Calculated properties

r²SCAN run on Ti at the Σ3 (111)[1-10] symmetric tilt grain boundary (coherent twin) in fcc Cu, substituting for Cu, 6.02 solute atoms per nm² (remark: the solute's site lies off the boundary plane) finished: closest Ti-Cu approach = 2.53 angstrom, Bader charge of the Ti solute = 1.37 e, normal expansion relative to the clean grain boundary = 0.14 angstrom
r²SCAN run on Ti substituting for Al at the (101)[010] symmetric tilt grain boundary in θ-CuAl2, 1.08 solute atoms per nm² (remark: a lower structure of the clean boundary exists) finished: closest Ti-Cu approach = 2.72 angstrom, closest Ti-Al approach = 2.78 angstrom, normal expansion relative to the clean grain boundary = 0.01 angstrom